DFT results

Q: What does r2SCAN+rVV10 give for RbTlBi₂S₄ (rubidium thallium bismuth sulfide) (R-3m, rhombohedral)?
A: The volume per atom is 27.5 A^3/atom.